Computed values

Within rev-vdW-DF2, CsCl-type NH4Cl (P-43m, cubic) is found to have a formation energy per atom of -0.6 eV atom⁻¹. When NH4Cl (solid, Pm-3m) is measured, the formation enthalpy is -314.4 kJ/mol (298 K).